LAK on r2SCAN geometries run on InAs (F-43m) with Si replacing 3.7% of the As atoms (6.6×10²⁰ cm⁻³), non-SOC calculation, ordered array of charge-neutral dopants, undoped r2SCAN+rVV10 cell parameters (remark: the same calculation in HSE06 missed its lab check) finished: calculated change in the band gap (undoped host with as many holes in jellium) = 0.005 eV, rise of the absorption edge (undoped host with as many holes in jellium) = 0.387 eV, optical effective mass (undoped host with as many holes in jellium) = 0.497 m_e, unscreened plasma energy (undoped host with as many holes in jellium) = 1.35 eV
r2SCAN+rVV10 run on tetragonal P42/nmc Hf0.5Zr0.5O2 with Sc and Ta substituting 6.25% and 6.25% of the cations, respectively, σ = 0, single SQS configuration, Hf14Zr14Sc2Ta2O64 finished: effective coordination number of Ta = 5.7, mean bond length of Ta = 2.003 Å, effective coordination number of O = 3.2, mean bond length of O = 2.131 Å
r2SCAN-D4//ωB97X-D3(BJ) run on dissociative attachment of a free electron to TiBr3 (gas phase, products TiBr2⁻ and Br) (remark: not checked against measurements; a ground state's spin is unsure) finished: thermochemical threshold energy at 0 K = 2.48 eV
rev-vdW-DF2 run on Ru(10-15) with adsorbed cyclo-C(CC)CCC(CH)CHCH finished: shortest bond from adsorbate C to surface Ru = 2.02 Å, longest C-C bond length within the adsorbate = 1.48 Å
r2SCAN with HSE06 band edges run on zinc-blende ZnSe (space group F-43m), interstitial Cu, in the growth that favours it most, with chemical potentials relative to the elements of 0 eV for Cu (remark: a lower state may be missing; not checked against measurements) finished: formation energy with Fermi level at valence band top (charge +1) = 0.12 eV, formation energy with Fermi level at valence band top (charge -1) = 5.59 eV, formation energy with Fermi level in mid gap = 1.33 eV
PBEsol at r2SCAN's lattice run on alpha-quartz silicon(IV) oxide, Ge–C defect pair (GeSi–CSi), charge state 0, C1 symmetry finished: mean distance from C to 4 O neighbours (for the defect's C) = 1.394 Å
HSE06-D3(BJ)//r2SCAN+rVV10 run on a-Al2O3 with a surface OH coverage of 7.2 per nm², aniline adsorbed, supercell area of 1.11 nm² (remark: not checked against measurements; one patch of a glass that a learned potential made; the slab has a lower form) finished: molecular adsorption energy (negative if bound) = -1.51 eV
r2SCAN meta-GGA run on the asymmetric 50° grain boundary (-3 0 1)/(-5 -1 8) in C11b WSi2 (remark: a lower structure may exist) finished: excess volume per area = 0.56 Å, shortest Si-Si distance = 2.26 Å, shortest Si-W distance = 2.46 Å, shortest W-W distance = 2.80 Å
optB88-vdW//r2SCAN+rVV10 run on clean TiN(100), reaction Ru(dmbd)(CO)3 → Ru(CO)3* + dmbd* (Ru(dmbd)(CO)3 = tricarbonyl(2,3-dimethylbutadiene)ruthenium) at a full inhibitor layer of acetylacetone (enol) (bound by Hacac → C5H7O2* + ½ H2; 3.4 per nm²), less one molecule per cell,, supercell area of 1.78 nm² (remark: not checked against measurements; from a constrained structure, not a true saddle; its electronic state is in doubt) finished: activation barrier (from the adsorbed state) = 2.78 eV
HSE06 + Boltzmann transport with a constant relaxation time run on Pd2LuSi (space group Pnma), r2SCAN-relaxed structure, c < b < a (remark: the same calculation in r2SCAN missed its lab check on Hall coefficients for a constant mean free path; so anisotropic that a polycrystal's value can lie far from the mean) finished: ordinary weak-field Hall coefficient at 295 K (negative if electron-like) (field along a) = -10.5 ×10⁻¹⁰ m³/C, ordinary weak-field Hall coefficient at 295 K (negative if electron-like) (field along b) = -5.71 ×10⁻¹⁰ m³/C, ordinary weak-field Hall coefficient at 295 K (negative if electron-like) (field along c) = -5.66 ×10⁻¹⁰ m³/C, ordinary weak-field Hall coefficient at 295 K (negative if electron-like) (averaged over directions) = -7.30 ×10⁻¹⁰ m³/C
scalar-relativistic MP2 run on Al–Pt pair (neutral atoms, isolated), lowest-lying state found, measured from the free-atom dissociation limit (remark: not checked against measurements; lacks spin-orbit coupling, which matters here) finished: interaction energy (0.9 Å apart) = 185.8 eV, interaction energy (1 Å apart) = 117.5 eV, interaction energy (1.1 Å apart) = 72.70 eV, interaction energy (1.2 Å apart) = 44.50 eV, interaction energy (1.3 Å apart) = 26.58 eV, interaction energy (1.4 Å apart) = 15.03 eV
ωB97M-V/SMD//B3LYP-D4 with no outer waters run on aqueous [PtCl4(OH)2]²⁻, octahedral, singlet finished: intrinsic atomic orbital charge on Pt = 1.37 e, mean intrinsic atomic orbital charge per Cl ligand = -0.56 e, mean intrinsic atomic orbital charge per hydroxide ligand = -0.56 e, intrinsic atomic orbital charge on the most positive H = 0.373 e
r2SCAN meta-GGA run on a-InGaZnO4 obtained at a quenching rate of 3 K ps⁻¹, O atom (bonded to 1 In, 1 Ga and 2 Zn; 3.96 Å from the defect) at interstitial H (charge +1; as a hydroxyl; nearest metals Ga at 2.3 Å, Ga at 2.6 Å, In at 2.8 Å, In at 3.1 Å and In at 3.1 Å) (remark: not checked against measurements; a learned potential made the glass; without the cell's charged background, about 0.2 eV higher per unit of positive charge; with the core hole its sign may differ) finished: initial-state O 1s binding-energy shift (relative to its element's mean in the defect-free film) = 0.63 eV, initial-state O 1s binding-energy shift (relative to the same atom without the defect) = 0.01 eV
PBE0-D3(BJ)//ωB97X-D3(BJ) run on electron-induced cleavage of a free FeF(CO)2 molecule into neutral FeF(CO), the CO⁺ fragment ion and 2 outgoing electrons (remark: not checked against measurements; a ground state's spin is unsure) finished: thermochemical threshold energy at 0 K = 14.85 eV
rev-vdW-DF2 run on hydroxylated (-111) surface of monoclinic ZrO2 with 2.3 terminal OH/nm², 2.3 bridging OH/nm² and 2.3 H2O/nm², band of the rock of OH2 bonded to Zr (mixed with the wag of OH2 bonded to Zr; bend of OH bonded to two Zr; one mode per cell), simulation cell of 1.3 nm² (remark: not checked against measurements) finished: infrared intensity (per cell, field normal to the surface) = 120 km/mol
transition-state theory on HSE06-D3(BJ)//r2SCAN+rVV10 run on amorphous Si3N4 with 4.3 NH2 and 4.3 NH per nm², (cyclopentadienyl)tris(dimethylamido)hafnium adsorbed on a full inhibitor layer of butylamine (bound by BuNH2 → C4H11N*; 1.7 per nm²), 1.16 nm² cell, gas at 10 Pa (remark: not checked against measurements; one patch of a glass that a learned potential made; the slab has a lower form; with estimated vibrations) finished: log10 of the equilibrium fractional coverage by the intact molecule, ignoring reactions (250 °C) = -5.6